cubic Zr$_{3}$ZnO in Pm$\bar{3}$m by HSE -> computed energy band gap 0.00 eV
Zn2SeTe in I-42d by LDA (remark: without LO-TO splitting) -> highest phonon wavenumber at q = 0 (without LO–TO splitting) 225 cm-1
orthorhombic ordered Mg$_{0.75}$Hg$_{0.25}$S in Cmmm, +1.8% shear strain between [100] and [010] by AM05 -> ΔE vs. the undeformed cell 0.768 meV per atom, τ 0.731 GPa
KTlH2Br4 in I422 by B3LYP -> computed energy band gap 4.86 eV